First-principles data

Compound & Symmetry & Case & Functional & Result \\
\hline
ordered Sc₀.₄In₀.₂Al₀.₄N & C2/m & - & PBE & energy of formation -1.1 eV/atom \\
Ga₅AlP₆ & Cm & biaxially strained by +4.5% in the (001) plane, cell otherwise fixed & r²SCAN & calculated smallest direct gap 1.515 eV \\